| crystal | symmetry | functional | result |
|---|---|---|---|
| CdSiN2 | Pna21 | DD-r2SCANH with spin-orbit coupling | excess of the least direct gap over the band gap by DD-r2SCANH 0.54 eV |
| Hf$_7$ZrO$_{16}$ | I-4m2 | r2SCAN | net moment 0.0 μB per atom |
| Sc$_3$InS$_6$ | C2/c | r2SCAN+rVV10 | bulk modulus 61 GPa |
| (01-15)-oriented Er$_3$Mn$_2$Co$_7$ surface | R-3m | r2SCAN | surface energy 1.9 J/m² |